Calculated properties

AgI-IV / r²SCAN+D4 / calculated difference between the minimum direct gap and the fundamental band gap of the freestanding monolayer 0.00 eV / depth of the highest occupied state below the vacuum level in an isolated layer 5.96 eV / vacuum level offset ΔE_vac between the two sides of an isolated layer 0.00 eV / calculated band gap increase from bulk to freestanding monolayer 0.71 eV / 2D magnetization M2D of a freestanding layer 0 μB per nm²
zircon ThGeO₄, element: Th / PBEsol, harmonic / minimum PBEsol ω_opt at Γ (< 0 if imaginary) 102 cm⁻¹ / highest Γ-point phonon frequency without LO-TO splitting (PBEsol) 803 cm⁻¹ / min ωph(q) over cell-doubling q (PBEsol, < 0 if imaginary) 44 cm⁻¹ / most negative imaginary-mode wavenumber calculated with the PBEsol functional (0 if none) 0 cm⁻¹ / highest phonon frequency calculated with PBEsol 831 cm⁻¹ / ⟨ωph⟩ from PBEsol 347 cm⁻¹
LaTlF₆ (C2) / DFT (PBEsol) / crystal density 7.35 g/cm³
PdSc₂Li (Fm-3m) / DFT (PBE) / average volume per atom 18.6 A^3/atom